compound; symmetry; case; method; result
Y8Te3; R-3m; at 4 GPa; DFT (PBEsol); cell volume per atom 28.3 Å3/atom
La4PtO8; Cmmm; pressurized to 3 GPa; r2SCAN meta-GGA; calculated minimum direct energy gap 2.509 eV